crystal	space group	system	functional	remark	result
wurtzite GaN	P63mc	As on N's site next to Mg on Ga's site, charge 0, spin 1/2, about C3v symmetry, nucleus: Ga with 4 N at 1.93 to 2.00 Å, 4.88 Å from the atom with the most spin, mean of 3 alike	r²SCAN on HSE06 geometries	-	nuclear quadrupole coupling constant (NQCC) of gallium-69 11.4 MHz; atomic spin population (Voronoi partitioning) 0.004 electrons
gas-phase reaction MoO2Br2 + Si(NH2)(OSiH3)3 → MoO(OSi(OSiH3)3)(NH2)Br2	-	second reactant: a molecular model of an amino group on oxide; surface modeled: silicon oxynitride	transition-state theory with Eckart tunneling on ωB97M-V//ωB97X-D3(BJ)	not checked against measurements; another of the model's groups binds in the highest saddle, which may lie too low	high-pressure-limit log₁₀(reaction efficiency per collision) at 100 °C -11.4; high-pressure-limit log₁₀(reaction efficiency per collision) at 200 °C -10.9; high-pressure-limit log₁₀(reaction efficiency per collision) at 300 °C -10.6; high-pressure-limit log₁₀(reaction efficiency per collision) at 400 °C -10.4
O_i near the a-HfO₂/1L-MoS₂ interface	-	distance to interface 1 = 5.5 Å, in a-HfO₂, local coordination 1 Hf + 1 O at q = +1, 3 Hf at q = -2	TASK	one site in one model; includes a wider rearrangement of the stack; the defect moves or rebonds away from this site; its depth differs with its charge; the same calculation in HSE06 missed its lab check	spacing of the (q/q−1) and (q+1/q) charge transition levels, U_eff = ε(q/q−1) − ε(q+1/q), at q = 0 1.04 eV; spacing of the (q/q−1) and (q+1/q) charge transition levels, U_eff = ε(q/q−1) − ε(q+1/q), at q = -1 -0.31 eV
the reaction Ta(HN(CH3)2)(N(CH3)2)4(NH)* → Ta(N(CH3)2)4(NH)* + HN(CH3)2* on N-terminated ε-TaN(10-11)	-	-	harmonic transition-state theory on rev-vdW-DF2	this method missed its lab check on barriers	log₁₀ of the forward rate constant kf (s⁻¹) at 200 °C 12.3; log₁₀ of the forward rate constant kf (s⁻¹) at 300 °C 12.6; log₁₀ of the forward rate constant kf (s⁻¹) at 400 °C 12.8; log₁₀(k_−1/s⁻¹), reverse step, per site with θ = 1 for each reacting adsorbate, T = 300 °C -15.8
near-interface V_Ga at SiO₂/GaN(1-100)	-	in the GaN, 0.6 Å away from interface 2, site bonded to 3 nitrogen and 1 oxygen atoms	r2SCAN meta-GGA	one site in one model; a nearby site is lower; a lower state of another sort isn't counted; includes a wider rearrangement of the stack; not converged with the cell's size; the same calculation in HSE06 missed its lab check	spacing of the (q/q−1) and (q+1/q) charge transition levels, U_eff = ε(q/q−1) − ε(q+1/q), at q = -1 -0.60 eV; spacing of the (q/q−1) and (q+1/q) charge transition levels, U_eff = ε(q/q−1) − ε(q+1/q), at q = -2 0.04 eV
Ge(111):H (1 H per top Ge)	-	etch step (*Ge)SiH2F → *GeH + SiHF(g) (SiHF leaving), 1.25 nm² supercell	r²SCAN+rVV10	-	ZPVE correction to the reaction energy with the products desorbed and separated -0.13 eV
a-HfO₂ (6.7 OH/nm²)	-	band of the bend of OH bonded to two Hf (the 2nd highest in wavenumber of 4 such; one mode per cell) at the reacting site after the step O-H* + MoO2Cl2 → O-MoO2Cl* + HCl, 1.2 nm² supercell	rev-vdW-DF2	such values missed their lab check in r2SCAN+rVV10; one small patch, and a learned potential made the glass; the product may have lower forms	harmonic vibrational wavenumber ν̃ 791 cm⁻¹
pristine Co(0001) slab	-	band of the bend of CH bonded to two C and Co (mixed with the bend of CH bonded to two C; the highest in wavenumber of 3 such; 2 modes per cell) at the reacting site after the step aniline → NHPh* + H* (aniline dissociates at a bond to H), 0.8 nm² supercell	r²SCAN+rVV10	not checked against measurements; the product may have lower forms	absolute IR intensity A per cell (E-field perpendicular to the surface) 0.3 km/mol
2H-tungsten diselenide	-	Nb_{W}–O_{Se}, 2H polytype, at the measured lattice, charge -1, atom: Nb with 1 O at 2.11 Å and 5 Se at 2.56 to 2.58 Å, part of the defect	PBEsol ΔSCF on r²SCAN geometries	such values missed their lab check, which had only other elements	Nb 3d binding energy minus that of niobium substituting for tungsten in charge state -1 0.25 eV
the reaction HI* → H* + I* on Ir(111) precovered with 13.6 F per nm²	-	1.03 nm² cell	rev-vdW-DF2	this method missed its lab check on clean surfaces' barriers; any barrier to entering the layer is left out	energy of the activated complex relative to the reactant in the gas phase -1.35 eV
orthorhombic disilicon dinitride oxide (Si₂N₂O)	Cmc2₁	Ni_{Si} center, charge -1, spin 3/2, about C1 symmetry, nucleus: Ni with 1 O at 1.78 Å and 3 N at 1.87 to 1.88 Å, part of the defect and with the most spin	HSE06 hybrid DFT	transition-metal guests' couplings missed their lab check; much of the isotropic part may be the PAW potential's error; the orbital term is left out, and may be large	principal component of A(⁶¹Ni) with the smallest absolute value 41.9 MHz; nickel-61 hyperfine interaction tensor eigenvalue of second-largest magnitude 66.4 MHz; largest-magnitude eigenvalue of the nickel-61 hyperfine coupling tensor 75.2 MHz; core-polarisation contribution to a_iso(⁶¹Ni) 63.7 MHz
O-transfer step from adsorbed CCHCH₂O to the Pt(111) surface, CCHCH₂O* → CH₂CHC* + O*	-	-	rev-vdW-DF2	this method missed its lab check	activation energy from the adsorbed reactant 1.14 eV
4H-SiC	P63mc	Be on Si's site next to P on Si's site, 4H polytype, charge 0, spin 1/2, on the hexagonal site of Si and the quasi-cubic site of Si, about C1 symmetry, nucleus: C with 4 Si at 1.89 to 1.90 Å, 2.96 Å from the atom with the most spin	HSE06 hybrid DFT	-	A_iso(¹³C) 12.3 MHz; b(¹³C) (where A∥ = a + 2b) 6.88 MHz; atomic spin population (Voronoi partitioning) 0.060 electrons; PAW-sphere s spin population of the atom 0.003 electrons; p contribution to the site's PAW-sphere spin magnetisation 0.037 electrons
amorphous TiN with one added Au atom	-	seeded in the largest open-volume sites and relaxed, site-averaged	PBEsol on r²SCAN geometries	not checked against measurements; a learned potential made the glass; an estimate, as the glass settled further at some sites; the glass settled further at some sites	solution energy relative to bulk Au 1.41 eV
zinc-blende CdTe	F-43m	vacancy of Cd, net spin 0 μB at charge 0 and 1 μB at charge -1	r2SCAN meta-GGA	the spin is unsure; one charge is never the lowest (negative U); one vibration describes it poorly; such barriers missed their lab check, and real ones can be far lower	ΔEb for electron capture, q = 0 (classical, from potential energy curves along the configuration coordinate) 0.09 eV
2H-aluminum nitride	-	S_{N}–V_{Al}, charge -1, spin 1/2, about C1 symmetry, nucleus: Al with 4 N at 1.87 to 1.89 Å, 1.89 Å from the atom with the most spin	DD-PBE0 on HSE06 geometries	the isotropic part lacks core polarization	²⁷Al Fermi contact coupling A_iso -25.5 MHz; axial part b of the aluminum-27 hyperfine interaction (A∥ = A_iso + 2b) 1.24 MHz